| crystal | symmetry | theory | result |
|---|---|---|---|
| tetragonal HgPu2O2 | I4/mmm | r²SCAN | interband contribution to ε_2 at 0.5 eV 36; interband contribution to ε_2 at 0.75 eV 28; interband contribution to ε_2 at 1 eV 23; interband contribution to ε_2 at 1.25 eV 20; interband contribution to ε_2 at 1.5 eV 14; interband contribution to ε_2 at 2 eV 6.8 |
| MgAl2 | Fd-3m | r²SCAN | interband contribution to ε_2 at 0.5 eV 126; interband contribution to ε_2 at 0.75 eV 61; interband contribution to ε_2 at 1 eV 68; interband contribution to ε_2 at 1.25 eV 63; interband contribution to ε_2 at 1.5 eV 47; interband contribution to ε_2 at 2 eV 28 |
| tetragonal ScHfZr | I4mm | r²SCAN | interband contribution to ε_2 at 0.5 eV 82; interband contribution to ε_2 at 0.75 eV 56; interband contribution to ε_2 at 1 eV 36; interband contribution to ε_2 at 1.25 eV 23; interband contribution to ε_2 at 1.5 eV 18; interband contribution to ε_2 at 2 eV 15 |
| rhombohedral BaMg4AuZn2 | R-3m | r²SCAN | interband contribution to ε_2 at 0.5 eV 67; interband contribution to ε_2 at 0.75 eV 58; interband contribution to ε_2 at 1 eV 45; interband contribution to ε_2 at 1.25 eV 36; interband contribution to ε_2 at 1.5 eV 24; interband contribution to ε_2 at 2 eV 24 |
| Zr8Ti | I4/mmm | r²SCAN | interband contribution to ε_2 at 0.5 eV 42; interband contribution to ε_2 at 0.75 eV 35; interband contribution to ε_2 at 1 eV 31; interband contribution to ε_2 at 1.25 eV 31; interband contribution to ε_2 at 1.5 eV 26; interband contribution to ε_2 at 2 eV 17 |
| tetragonal Ni2PtGe | I4/mcm | r²SCAN | interband contribution to ε_2 at 3 eV 14; interband contribution to ε_2 at 5 eV 8.0 |
| orthorhombic HfTaAs | Pnma | r²SCAN | interband contribution to ε_2 at 3 eV 15; interband contribution to ε_2 at 5 eV 13 |
| orthorhombic LaYRhGa | Amm2 | r²SCAN | interband contribution to ε_2 at 3 eV 12; interband contribution to ε_2 at 5 eV 6.3 |
| monoclinic Tm2Mo2C3 | C2/m | r²SCAN | interband contribution to ε_2 at 0.5 eV 34; interband contribution to ε_2 at 0.75 eV 33; interband contribution to ε_2 at 1 eV 25; interband contribution to ε_2 at 1.25 eV 23; interband contribution to ε_2 at 1.5 eV 19; interband contribution to ε_2 at 2 eV 14 |
| cubic Y4NiZn | F-43m | r²SCAN | interband contribution to ε_2 at 3 eV 10; interband contribution to ε_2 at 5 eV 5.9 |
| hexagonal Pt6In5B2 | P-62m | r²SCAN | interband contribution to ε_2 at 0.5 eV 42; interband contribution to ε_2 at 0.75 eV 34; interband contribution to ε_2 at 1 eV 26; interband contribution to ε_2 at 1.25 eV 29; interband contribution to ε_2 at 1.5 eV 23; interband contribution to ε_2 at 2 eV 15 |
| tetragonal La2Pd4PtSn3 | P-4m2 | r²SCAN | interband contribution to ε_2 at 0.5 eV 62; interband contribution to ε_2 at 0.75 eV 46; interband contribution to ε_2 at 1 eV 28; interband contribution to ε_2 at 1.25 eV 19; interband contribution to ε_2 at 1.5 eV 16; interband contribution to ε_2 at 2 eV 13 |
| hexagonal Ba5Al5Bi | P-6m2 | r²SCAN | interband contribution to ε_2 at 3 eV 14; interband contribution to ε_2 at 5 eV 3.9 |
| Sc6Ir5In | Immm | r²SCAN | interband contribution to ε_2 at 0.5 eV 120; interband contribution to ε_2 at 0.75 eV 141; interband contribution to ε_2 at 1 eV 63; interband contribution to ε_2 at 1.25 eV 29; interband contribution to ε_2 at 1.5 eV 19; interband contribution to ε_2 at 2 eV 9.6 |
| trigonal Ba3YIn2O6 | P-3m1 | r²SCAN | interband contribution to ε_2 at 0.5 eV 2.4; interband contribution to ε_2 at 0.75 eV 1.3; interband contribution to ε_2 at 1 eV 0.72; interband contribution to ε_2 at 1.25 eV 0.26; interband contribution to ε_2 at 1.5 eV 0.56; interband contribution to ε_2 at 2 eV 0.80 |
| Cu2InSn | Pmm2 | r²SCAN | interband contribution to ε_2 at 3 eV 7.0; interband contribution to ε_2 at 5 eV 5.8 |
| orthorhombic RhZn6 | Cmmm | r²SCAN | interband contribution to ε_2 at 0.5 eV 59; interband contribution to ε_2 at 0.75 eV 45; interband contribution to ε_2 at 1 eV 36; interband contribution to ε_2 at 1.25 eV 24; interband contribution to ε_2 at 1.5 eV 17; interband contribution to ε_2 at 2 eV 13 |
| cubic Sr3LaFe4O12 | Im-3m | r²SCAN+U | interband contribution to ε_2 at 0.5 eV 4.2; interband contribution to ε_2 at 0.75 eV 4.5; interband contribution to ε_2 at 1 eV 6.2; interband contribution to ε_2 at 1.25 eV 4.6; interband contribution to ε_2 at 1.5 eV 1.7; interband contribution to ε_2 at 2 eV 2.4 |
| orthorhombic YAg5Ga7 | Imm2 | r²SCAN | interband contribution to ε_2 at 0.5 eV 91; interband contribution to ε_2 at 0.75 eV 78; interband contribution to ε_2 at 1 eV 64; interband contribution to ε_2 at 1.25 eV 55; interband contribution to ε_2 at 1.5 eV 42; interband contribution to ε_2 at 2 eV 25 |
| rhombohedral BaCu2Zn | R3m | r²SCAN | interband contribution to ε_2 at 0.5 eV 44; interband contribution to ε_2 at 0.75 eV 47; interband contribution to ε_2 at 1 eV 25; interband contribution to ε_2 at 1.25 eV 20; interband contribution to ε_2 at 1.5 eV 13; interband contribution to ε_2 at 2 eV 11 |
| tetragonal CaRh4As2 | P42/mnm | r²SCAN | interband contribution to ε_2 at 3 eV 9.7; interband contribution to ε_2 at 5 eV 6.3 |
| Ta4CTe5 | C2/m | r²SCAN | interband contribution to ε_2 at 0.5 eV 32; interband contribution to ε_2 at 0.75 eV 24; interband contribution to ε_2 at 1 eV 16; interband contribution to ε_2 at 1.25 eV 15; interband contribution to ε_2 at 1.5 eV 14; interband contribution to ε_2 at 2 eV 12 |
| tetragonal LaRuPN | P4/nmm | r²SCAN | interband contribution to ε_2 at 3 eV 8.7; interband contribution to ε_2 at 5 eV 8.7 |
| tetragonal Ba4GaAs4 | P42/nmc | r²SCAN+rVV10 | interband contribution to ε_2 at 0.5 eV 14; interband contribution to ε_2 at 0.75 eV 4.0; interband contribution to ε_2 at 1 eV 2.7; interband contribution to ε_2 at 1.25 eV 2.2; interband contribution to ε_2 at 1.5 eV 2.7; interband contribution to ε_2 at 2 eV 4.3 |
| beta-Nb2C | P-31m | r²SCAN | interband contribution to ε_2 at 0.5 eV 63; interband contribution to ε_2 at 0.75 eV 41; interband contribution to ε_2 at 1 eV 30; interband contribution to ε_2 at 1.25 eV 28; interband contribution to ε_2 at 1.5 eV 25; interband contribution to ε_2 at 2 eV 25 |
| orthorhombic La3Rh2Zn9 | Immm | r²SCAN | interband contribution to ε_2 at 0.5 eV 111; interband contribution to ε_2 at 0.75 eV 70; interband contribution to ε_2 at 1 eV 46; interband contribution to ε_2 at 1.25 eV 33; interband contribution to ε_2 at 1.5 eV 25; interband contribution to ε_2 at 2 eV 15 |
| tetragonal Rh2ZnIn | P4/mmm | r²SCAN | interband contribution to ε_2 at 3 eV 11; interband contribution to ε_2 at 5 eV 5.5 |
| tetragonal TiFeCo2 | P4/mmm | r²SCAN | interband contribution to ε_2 at 0.5 eV 31; interband contribution to ε_2 at 0.75 eV 34; interband contribution to ε_2 at 1 eV 20; interband contribution to ε_2 at 1.25 eV 18; interband contribution to ε_2 at 1.5 eV 20; interband contribution to ε_2 at 2 eV 28 |
| tetragonal Y2MgAu2 | P4/mbm | r²SCAN | interband contribution to ε_2 at 3 eV 6.8; interband contribution to ε_2 at 5 eV 6.3 |
| monoclinic Ta2MoTe6 | C2/m | r²SCAN+rVV10 | interband contribution to ε_2 at 3 eV 11; interband contribution to ε_2 at 5 eV 10 |
| tetragonal SrZn2Ga2 | I4/mmm | r²SCAN | interband contribution to ε_2 at 0.5 eV 26; interband contribution to ε_2 at 0.75 eV 20; interband contribution to ε_2 at 1 eV 18; interband contribution to ε_2 at 1.25 eV 24; interband contribution to ε_2 at 1.5 eV 33; interband contribution to ε_2 at 2 eV 11 |
| rhombohedral Y8Ge3SbTe4 | R-3m | r²SCAN+rVV10 | interband contribution to ε_2 at 0.5 eV 0.74; interband contribution to ε_2 at 0.75 eV 0.28; interband contribution to ε_2 at 1 eV 1.9; interband contribution to ε_2 at 1.25 eV 8.1; interband contribution to ε_2 at 1.5 eV 12; interband contribution to ε_2 at 2 eV 12 |